Q: What does ωB97M-V/SMD//B3LYP-D4 with 12 explicit outer waters and a learned potential's vibrations give for the aqueous conversion of [Fe(C6H5O7)(OH)(H2O)2]⁻ (octahedral, sextet, ligand bound by 1 alcohol O and 2 carboxyl O, protonated at carboxyl O) to [Fe(C6H5O7)(OH)(H2O)2]⁻ (octahedral, sextet, ligand bound by 1 alcohol OH and 2 carboxyl O, protonated at coordinated alcohol O) (ligand, in any protonation state: citrate) (remark: not checked against measurements; unsure by about 10 kJ/mol)?
A: The standard Gibbs energy change at 25 °C is 3.0 kJ/mol.

Task: estimate the r2SCAN-D4/SMD//B3LYP-D4 with no outer waters result for the aqueous conversion of [Ti(C2H7O7P2)(OH)(H2O)3]²⁺ (octahedral, singlet, ligand bound by 2 phosphoryl O, protonated at alcohol O and phosphoryl O ×3) to [Ti(C2H8O7P2)(OH)2(H2O)3]²⁺ (octahedral, singlet, ligand bound by 1 phosphoryl O, protonated at alcohol O and phosphoryl O ×4) (balanced by liquid water; ligand, in any protonation state: 1-hydroxyethane-1,1-diphosphonate) (remark: not checked against measurements).
Answer: standard Gibbs energy change at 25 °C 20.4 kJ/mol